## bare β-Si3N4(0001), surface N atom (bonded to 2 Si, and to Si of the adsorbate; 0.2 Å below the adsorbate-free surface's top heavy atom) beside intact adsorbed SiH2(NEt2)2, coverage 0.67 per nm²
r2SCAN on r2SCAN+rVV10 geometries results
remark: the surface is metastable, as it has a lower form; partly dissociated, with a bond stretched by over 18%; at best metastable, as a reacted form is lower
Q$_{Bader}$ of N (ground state): -2.30 e
Bader atomic charge q(N) in the core-hole final state, hole charge counted: -1.72 e

## (101) surface of α-cristobalite SiO$_2$ with a single-silanol density of 4.9 nm⁻², N atom (in C6H17N3Zr; bonded to 2 C and Zr; one of 2 alike) of the adsorbed product of the step O-Zr(NMe2)3* + O → O-Zr(NMe2)2(NMeCH2)* + OH (earlier: Zr(NMe2)4 binds at O-H and loses NMe2 as HNMe2), coverage = 0.61/nm2
r2SCAN on r2SCAN+rVV10 geometries results
remark: the product may have lower forms
Q$_{Bader}$ of N (ground state): -1.28 e
Bader atomic charge q(N) in the core-hole final state, hole charge counted: -1.21 e
adsorbate Bader electron gain in the core-hole state (overstates charge transfer): 0.11
full span of initial-state N 1s XPS shifts within the set of like atoms (highest − lowest): 0.19 eV

## clean Cu(111) surface, N atom (in C8H24N4Ta; bonded to 2 C and Ta; one of 4 alike) of the adsorbed product of the step Ta(NMe2)5 → Ta(NMe2)4* + NMe2*, coverage = 1.14/nm2
r2SCAN on r2SCAN+rVV10 geometries results
remark: the product may have lower forms; the hole is probably overscreened in this small cell
Bader atomic charge q(N) in the core-hole final state, hole charge counted: -1.21 e
adsorbate Bader electron gain in the core-hole state (overstates charge transfer): 0.71